Computed values

Within optB88-vdW//rev-vdW-DF2, the reaction SiH3CH3* → SiH2CH3* + H* on Co/Si-terminated CoSi(100) precovered with 6.8 CH3 per nm² (1.17 nm² cell) (remark: the same calculation in rev-vdW-DF2 missed its lab check on clean surfaces' barriers; the layer rearranges into a higher form than its reference, and a lower one may exist; any barrier to entering the layer is left out) is found to have an energy of the transition state relative to the gas-phase reactant of -0.23 eV.
Within r2SCAN+rVV10, the ligand transfer F* + SiBr(CH3)3 → Br* + SiF(CH3)3, which hands Br to a top Ga atom (originally bonded to 3 F and 2 O) on fluorinated β-Ga$_{2}$O$_{3}$ (010) surface with an F coverage of 11.6 nm⁻² (in-plane supercell area: 1.37 nm2) (remark: the surface is metastable, as it has a lower form) is found to have a Bader charge of the reacting F atom at the transition state of -0.81 e, a Bader charge of the reacting Si atom at the transition state of 2.87 e and a Bader charge of the reacting Br atom at the transition state of -0.49 e.
wurtzite ZnO with In on 8.33% of the cation sites and compensating vacancies on 4.17% of the cation sites (stress-free, one quasi-random Zn42In4O48 cell) was studied in r2SCAN meta-GGA (remark: not checked against measurements), where its lattice constant a equals 3.277 Å and its lattice constant c equals 5.189 Å.
A Zn atom (bonded to 4 O; 2.95 Å from the defect) at interstitial H (charge +1; as a hydroxyl; nearest metals Zn at 2.5 Å, Zn at 2.5 Å, Zn at 2.6 Å, Zn at 2.8 Å and Zn at 2.9 Å) in amorphous Ga-Zn oxide (Ga:Zn = 1:5) was studied in r2SCAN meta-GGA (remark: such values missed their lab check; a learned potential made the glass; includes a lasting rearrangement of the glass), where its quadrupole coupling C_Q of ⁶⁷Zn equals 32.8 MHz and its field-gradient asymmetry η equals 0.24.
Janus monolayer SnSiS$_{2}$ of SnS type with Si–S in the top sublayer and Sn–S in the bottom sublayer (in a form that is relaxed from a start with the two planes slid opposite ways, and the metals close together between the chalcogens, on the polar form's lattice) was studied in r2SCAN meta-GGA (remark: not checked against measurements; the gap closes away from the polar form, so it's sensitive to the k-mesh), where its energy relative to the polar form equals -215.02 meV per 4-atom cell.
The reaction Fe(CH3CN)* + CH3CN(g) → Fe(CH3CN)2* at a top Fe atom (originally bonded to 5 Cl) on FeCl2(10-14) (1.50 nm² cell) was studied in r2SCAN+rVV10 (remark: not checked against measurements), where its reaction energy of the ligand's uptake equals -0.54 eV.
Dissolved Pt in NW [Pm$\bar{3}$m] (element-rich limits at μ$_{i}$ = μ$_{i}$(pure element) or where a vacancy formation energy reaches zero, other compounds neglected) was studied in optB86b-vdW on r2SCAN geometries (remark: not checked against measurements), where its equilibrium activation energy of diffusion as an interstitial, from its most stable site (W-rich) equals 4.53 eV and its equilibrium activation energy of diffusion as an interstitial, from its most stable site (N-rich) equals 5.61 eV.
Within TASK on r2SCAN geometries, BP:C (F-43m, [C] = 1.3×10²¹ cm⁻³, 3.12% of the P sublattice) (periodic charge-neutral doping, pristine r2SCAN lattice constants, SOC not included) (remark: not checked against measurements) is found to have a Fermi level below the valence band edge (undoped host with as many holes in rigid bands) of 0.405 eV and a density of states at the Fermi level (undoped host with as many holes in rigid bands) of 5.2e+21 per eV per cm³.
Within HSE06 ΔSCF on r2SCAN+rVV10 geometries, a C atom (bonded to 2 H, C and Zn, and to Zn of the surface) of intact adsorbed ZnEt2 on ZnO(0001) (wurtzite, hydroxylated, 5.6 bridging OH/nm²) (coverage = 0.92/nm2) (remark: not checked against measurements; the slab has an unscreened polarization field; at best metastable, as a reacted form is lower; a bond of the surface opens) is found to have a core-level C 1s binding-energy shift (relative to C bonded to 2 H, C and Zn in gaseous ZnEt2) of -1.76 eV.
Within r2SCAN meta-GGA, Br trapped at a vacancy of Ru in RuSi [Pm-3m] (Br next to 8 Si and 4 Ru, including the vacancy's formation, Br taken from Br2 gas, removed Ru referred to the pure element) (remark: not checked against measurements) is found to have a solution energy (without zero-point energy) of 7.93 eV and a solution energy (with zero-point energy) of 7.95 eV.
Within LAK on r2SCAN geometries, an In atom (bonded to 5 O at 2.00 to 2.25 Å) in amorphous In-Ga-O with In:Ga = 3:1 (defect-free, melt-quenched sample 5) (remark: such values missed their lab check, which had only other elements; a learned potential made the glass) is found to have a quadrupole coupling C_Q of ¹¹⁵In of 317 MHz.
Within HSE06 on r2SCAN geometries, an extra Y atom in hydrogenated amorphous silicon, with 10% H (charge +1, Fermi level at mid-gap, mean over cells' lowest sites) (remark: not checked against measurements; a learned potential made the glass; the glass settled further in some cells) is found to have a solution energy (against a free Y atom) of -5.20 eV.
Within PBEsol on HSE06 geometries, Sn-site Zn (ZnSn) in cassiterite (O$_{2}$Sn) (charge +1, spin 3/2, about Cs symmetry, nucleus: Sn with 6 O at 2.01 to 2.15 Å, 2.15 Å from the atom with the most spin, mean of 2 alike) (remark: a lower, rearranged state exists; not a gapped ground state in this method) is found to have a net spin on the atom (in its Voronoi cell) of -0.006 electrons.
Diffusion of interstitial I in HfN [Fm$\bar{3}$m] (in its equilibrium configuration I kicks out a host N atom and occupies its site) was studied in r2SCAN meta-GGA (remark: not checked against measurements; the lowest interstitial has a host atom off its site, which may take a high barrier to reach; the small cell strains the interstitial, raising its energy; the small cell strains the saddle, raising its energy; a lower path may have been missed; reaching this path from the most stable site may cost more), where its migration barrier for diffusion in three dimensions (without zero-point energy) equals 3.54 eV and its migration barrier for diffusion in three dimensions (with zero-point energy) equals 3.53 eV.
the reaction Ni(CH2CHCH2)(Cp)* → Ni(CH2CCH2)(Cp)* + H* on Ni-terminated δ-Ni2Si(100) (axes b < a < c) precovered with 1.9 CH2CHCH2 per nm² (1.05 nm² cell) was studied in optB88-vdW//rev-vdW-DF2 (remark: the same calculation in rev-vdW-DF2 missed its lab check on clean surfaces' barriers; the layer rearranges into a higher form than its reference, and a lower one may exist; an adsorbate's ring lies on the surface, and has nearly left its metal; close to its periodic image, so may depend on the cell's size; DFT didn't follow the whole path), where its activation barrier from the adsorbed reactant equals 1.27 eV.
HfO$_{2}$:In (Pca2₁, 6.25% cation-site substitution, 1.56% of O sites vacant for charge balance) ((001) layer under equibiaxial strain of +2%, one Hf$_{30}$In$_{2}$O$_{63}$ special quasi-random cell, domain-wall-free switching with interchange of spacer and polar sublayers) was studied in r2SCAN+rVV10 (remark: not checked against measurements), where its energy of the reversed state relative to the start, with the dopants left in place equals 2.3 meV per formula unit and its spontaneous polarization (half the charge switched along c) equals 43.8 μC/cm².
Within r2SCAN+rVV10, the band of the antisymmetric N-C stretch of CH3 bonded to N (mixed with the rock of CH3 bonded to N; the lower in wavenumber of 2 such; one mode per cell) at the reacting site after the step SiMe3(NMe2) → SiMe3* + NMe2* on bare rhodium (111) substrate (slab model with a cell area of 1.0 nm²) (remark: the product may have lower forms) is found to have a mean length of the stretching bonds of 1.466 Å, a Cartesian force constant between the bond's two atoms (along the bond) of 17.8 eV/Å² and a share of the named motion in the band of 48 %.
Within r2SCAN with HSE06 band edges, Ca-site Er (ErCa) in CaF$_{2}$ [Fm$\bar{3}$m] (remark: a further charge may be stable; this method missed its lab check) is found to have a highest stable charge of 1 e and a lowest stable charge of 0.00 e.
Within DFT-LDA, P21/c ZrO$_{2}$ (film constrained in plane to the (011) net of the polar phase, biaxially strained by +2%, in its own energetically favored orientation) (remark: not checked against measurements) is found to have an energy relative to the polar Pca21 film of 13.6 meV per formula unit.
A surface O atom (bonded to H and Hf, and to Mg of the adsorbate; level with the adsorbate-free surface's top heavy atom) beside the adsorbed product of the step O-H* + MgCp2 → O-Mg(C5H5)* + CpH on hydroxyl-terminated monoclinic HfO$_{2}$ ($\bar{1}$11) (terminal OH: 2.3 nm⁻², bridging OH: 2.3 nm⁻², H$_{2}$O: 2.3 nm⁻²) (coverage = 0.76/nm2) was studied in r2SCAN on r2SCAN+rVV10 geometries (remark: the product may have lower forms), where its Bader charge of O (ground state) equals -1.39 e and its Bader charge of O (with the core hole, counting its charge) equals -0.88 e.
A Zn atom (bonded to 5 O; 3.26 Å from the defect) at interstitial H (charge +1; as a hydroxyl; nearest metals In at 2.6 Å, In at 2.6 Å, Zn at 2.7 Å, Zn at 2.7 Å and In at 3.0 Å) in non-crystalline In–Ga–Zn oxide with [In]:[Ga]:[Zn] = 5:1:6 was studied in r2SCAN meta-GGA (remark: such values missed their lab check; a learned potential made the glass; the sign means little, as η is near 1), where its quadrupole coupling C_Q of ⁶⁷Zn equals -14.6 MHz and its field-gradient asymmetry η equals 0.93.
A Ga atom (bonded to 4 O; 3.63 Å from the defect) at an O vacancy (charge 0; the missing O was bonded to 1 In and 2 Ga; nearest metals Ga at 1.3 Å, Ga at 1.8 Å, In at 2.4 Å, Ga at 3.3 Å and Ga at 3.6 Å) in amorphous In-Ga-O with In:Ga = 1:5 was studied in r2SCAN meta-GGA (remark: such values missed their lab check; a learned potential made the glass), where its quadrupole coupling C_Q of ⁷¹Ga equals 11.0 MHz and its field-gradient asymmetry η equals 0.31.
Co(CH$_{3}$N(CH$_{3}$)CH$_{2}$CHN(CH$_{3}$)CH$_{3}$)Cl$_{2}$(ads) on CoSi$_{2}$(110) terminated by a mixed Co/Si layer was studied in rev-vdW-DF2 (remark: this method missed its lab check; some starts fell apart, so it may be short-lived), where its formation energy (against Co(s), CH4(g), NH3(g), HCl(g) and H2(g)) equals 2.97 eV.
The etch step *Mg + *OH + HCl(g) + H2O(g) → *Mg-Cl + H2O(g) + H2O(g) (HCl turning OH into H2O, with H2O as the proton's relay) on MgO(111) after hydroxylation, with a bridging OH density of 13.1 nm⁻² (lateral cell size: 0.91 nm²) was studied in r2SCAN+rVV10 (remark: the saddle covers only a later part of the step; the saddle may be that of another motion), where its Mg-Cl distance at the transition state (a bond that the reaction forms) equals 3.93 Å, its O-H distance at the transition state (a bond that the reaction forms, shorter of two) equals 0.97 Å, its O-H distance at the transition state (a bond that the reaction forms, longer of two) equals 0.99 Å, its Cl-H distance at the transition state (a bond that the reaction breaks) equals 2.08 Å, its O-H distance at the transition state (a bond that the reaction breaks) equals 2.16 Å and its O-Mg distance at the transition state (a bond that the reaction breaks, shortest of 3) equals 3.54 Å.
An O atom (bonded to 3 Ga; 3.29 Å from the defect) at interstitial H (charge +1; as a hydroxyl; nearest metals Ga at 2.5 Å, Ga at 2.5 Å, Ga at 2.8 Å, Ga at 2.8 Å and In at 3.0 Å) in non-crystalline In–Ga–Zn oxide with [In]:[Ga]:[Zn] = 1:4:1 was studied in r2SCAN meta-GGA (remark: such values missed their lab check; a learned potential made the glass), where its quadrupole coupling C_Q of ¹⁷O equals 5.38 MHz and its field-gradient asymmetry η equals 0.13.
Within DFT (PBEsol), bcc Mo Σ9 (114)[1$\bar{1}$0] symmetric tilt grain boundary, Ru diffusion (remark: the same calculation in r2SCAN missed its lab check) is found to have a migration barrier of the pair of substitutional Ru and a vacancy on Mo sites (along [1-10]) of 1.30 eV, a migration barrier of the pair of substitutional Ru and a vacancy on Mo sites (along [22-1]) of 1.75 eV, a migration barrier of the Ru interstitial or interstitialcy (along [1-10]) of 1.20 eV and a migration barrier of the Ru interstitial or interstitialcy (along [22-1]) of 2.06 eV.
Within rev-vdW-DF2, the reaction Al(CH3)3Cl* + ZrCpCl2* → Zr(CH3)CpCl2* + Al(CH3)2Cl* on Al-terminated D023-ZrAl3(110) (remark: this method missed its lab check) is found to have an activation barrier from the separately adsorbed reactants of 1.03 eV.
An O atom (bonded to 1 In and 3 Zn; 2.92 Å from the defect) at an O vacancy (charge +2; the missing O was bonded to 1 In and 3 Zn; nearest metals Zn at 2.0 Å, Zn at 2.1 Å, Zn at 2.5 Å, In at 2.8 Å and In at 2.9 Å) in amorphous In-Zn oxide (In:Zn = 1:2) was studied in HSE06 on r2SCAN geometries (remark: such values missed their lab check; a learned potential made the glass; includes a lasting rearrangement of the glass), where its quadrupole coupling C_Q of ¹⁷O equals 2.34 MHz.
A C–Mg defect pair (CB–MgB) in h-BN [P6$_{3}$/mmc] (at the measured lattice, charge -1, spin 1/2, about C1 symmetry, nucleus: B with 3 N at 1.38 to 1.51 Å, 2.59 Å from the atom with the most spin) was studied in HSE06 hybrid DFT (remark: this charge is never the stable one; in a test radical the isotropic part was over 25% off the all-electron value), where its principal ¹¹B hyperfine value (smallest in size) equals 0.18 MHz, its principal ¹¹B hyperfine value (middle in size) equals 1.68 MHz, its principal ¹¹B hyperfine value (largest in size) equals 6.83 MHz and its core-polarization part of the isotropic ¹¹B hyperfine coupling equals -3.33 MHz.
Within ωB97M-V/C-PCM//B3LYP-D4 with no outer waters and a literature proton hydration energy, [Mg(C$_{2}$HO$_{4}$)(H$_{2}$O)$_{4}$]⁺(aq) = [Mg(C$_{2}$O$_{4}$)(H$_{2}$O)$_{4}$](aq) + H⁺(aq) (ligand, in any protonation state: oxalate) (remark: the same calculation in ωB97M-V/SMD missed its lab check) is found to have a pKa at 25 °C of 0.4.
Within r2SCAN meta-GGA, a B–vacancy defect pair (BGa–VN) in wurtzite GaN (charge +3, Cs symmetry, local vibrational mode: the 2nd highest of 9) is found to have an isotope shift of the harmonic wavenumber (¹⁰B in place of ¹¹B at the defect's B) of 30.4 cm-1.
An O atom (of a hydroxyl; neighbours Ga at 1.93 Å (which has 5 O), Ga at 1.94 Å (4 O); H at 0.970 Å; 0.97 Å from the defect) at interstitial H (charge +1; as a hydroxyl; nearest metals Ga at 2.5 Å, Ga at 2.5 Å, Zn at 2.9 Å, In at 3.0 Å and In at 3.9 Å) in non-crystalline In–Ga–Zn oxide with [In]:[Ga]:[Zn] = 1:2:1 was studied in HSE06 on r2SCAN geometries (remark: such values missed their lab check; a learned potential made the glass), where its quadrupole coupling C_Q of ¹⁷O equals 7.80 MHz and its field-gradient asymmetry η equals 0.76.